Computed values

[PET-OMat-S (machine-learned potential)] Pd2Au2Al (I4/mmm): elastic constant C44 = 49.34 GPa, Poisson's ratio (Hill average) = 0.394, longitudinal speed of sound in a polycrystal = 3.755 km/s, transverse speed of sound in a polycrystal = 1.570 km/s, elastic Debye temperature = 209.8 K
[r²SCAN] Ni7Ge (P-6m2) (remark: doubtful): elastic constant C44 = 60.58 GPa, Poisson's ratio (Hill average) = 0.328, longitudinal speed of sound in a polycrystal = 5.831 km/s, transverse speed of sound in a polycrystal = 2.951 km/s, elastic Debye temperature = 445.3 K
[PET-MAD-S 1.6+D3(BJ) (machine-learned potential)] MgCd3Se2Te2 (No. 156): elastic constant C44 = 8.50 GPa, Poisson's ratio (Hill average) = 0.376, longitudinal speed of sound in a polycrystal = 3.350 km/s, transverse speed of sound in a polycrystal = 1.494 km/s, elastic Debye temperature = 159.8 K
[PET-OMat-S (machine-learned potential)] Ni2AgCuIn8 (No. 89): elastic constant C44 = 3.98 GPa, Poisson's ratio (Hill average) = 0.428, longitudinal speed of sound in a polycrystal = 3.023 km/s, transverse speed of sound in a polycrystal = 1.071 km/s, elastic Debye temperature = 133.0 K
[MACE-MPA-0 (machine-learned potential)] Ta4Co (I4/m): elastic constant C44 = 44.53 GPa, Poisson's ratio (Hill average) = 0.395, longitudinal speed of sound in a polycrystal = 4.071 km/s, transverse speed of sound in a polycrystal = 1.698 km/s, elastic Debye temperature = 224.2 K
[PET-OMat-S (machine-learned potential)] Ru3Co2Al5 (No. 166): elastic constant C44 = 98.01 GPa, Poisson's ratio (Hill average) = 0.262, longitudinal speed of sound in a polycrystal = 6.740 km/s, transverse speed of sound in a polycrystal = 3.831 km/s, elastic Debye temperature = 541.3 K
[PET-OMat-S (machine-learned potential)] Sr2NI (R-3m): elastic constant C44 = 20.10 GPa, Poisson's ratio (Hill average) = 0.249, longitudinal speed of sound in a polycrystal = 3.902 km/s, transverse speed of sound in a polycrystal = 2.257 km/s, elastic Debye temperature = 247.0 K
[SevenNet-l3i5+D3(BJ) (machine-learned potential)] In4GaP5 (No. 82): elastic constant C44 = 41.36 GPa, Poisson's ratio (Hill average) = 0.260, Vickers hardness (empirical estimate) = 5.312 GPa, longitudinal speed of sound in a polycrystal = 4.825 km/s, transverse speed of sound in a polycrystal = 2.748 km/s, elastic Debye temperature = 313.6 K
[SevenNet-0 (machine-learned potential)] IrPd (No. 141), on the lattice of IrNi: elastic constant C44 = 247.1 GPa, Poisson's ratio (Hill average) = 0.406, longitudinal speed of sound in a polycrystal = 6.382 km/s, transverse speed of sound in a polycrystal = 2.536 km/s, elastic Debye temperature = 366.7 K
[GGA-PBEsol] MgHg4STe4 (No. 119): elastic constant C44 = 17.37 GPa, Poisson's ratio (Hill average) = 0.364, longitudinal speed of sound in a polycrystal = 2.935 km/s, transverse speed of sound in a polycrystal = 1.359 km/s, elastic Debye temperature = 142.9 K
[PET-OMat-S (machine-learned potential)] LuNi2Si3 (No. 139): elastic constant C44 = 87.59 GPa, Poisson's ratio (Hill average) = 0.264, longitudinal speed of sound in a polycrystal = 5.759 km/s, transverse speed of sound in a polycrystal = 3.262 km/s, elastic Debye temperature = 440.4 K
[EAM (force field)] CoNiCuAl2 (No. 156): elastic constant C44 = 21.35 GPa, Poisson's ratio (Hill average) = 0.405, longitudinal speed of sound in a polycrystal = 5.014 km/s, transverse speed of sound in a polycrystal = 2.001 km/s, elastic Debye temperature = 274.2 K